With PBEsol, we obtain for randomly placed Si atoms on Al sites in RhAl in Pm-3m (11.8 per 100 lattice sites, or 24% of the Al sites) (remark: a cell changed shape, which a film might not allow) a crystal density of 8.28 g/cm³ and a (V − V_perfect)/V_perfect at equal number of lattice sites (uncertainty ≥ 0.5 pp) of -0.5 %. Calculations on randomly placed F atoms on Mo sites in Mo in Im-3m (6.0 per 100 lattice sites) with PBEsol (remark: many defects may have changed form on relaxing) yield a crystal density of 10.0 g/cm³ and a (V − V_perfect)/V_perfect at equal number of lattice sites (uncertainty ≥ 0.5 pp) of -0.7 %. Calculations on F randomly substituted for Ni in nickel monoaluminide in No. 221 (c = 11.8/100 per lattice site, or 24% relative to Ni sites only) with PBEsol (remark: the lattice partly rebuilt itself on relaxing) yield a crystal density of 5.21 g/cm³ and a (V − V_perfect)/V_perfect at equal number of lattice sites (uncertainty ≥ 0.5 pp) of 4.1 %. With PBEsol, we obtain for Mo randomly substituted for W in tungsten in No. 229 (defect-to-lattice-site ratio 6.0:100) a crystal density of 19.1 g/cm³ and a (V − V_perfect)/V_perfect at equal number of lattice sites (uncertainty ≥ 0.5 pp) of -0.2 %. Calculations on Zn randomly substituted for Al in aluminum in No. 225 (defect-to-lattice-site ratio 25.0:100) with PBEsol yield a crystal density of 3.85 g/cm³ and a (V − V_perfect)/V_perfect at equal number of lattice sites (uncertainty ≥ 0.5 pp) of -2.8 %.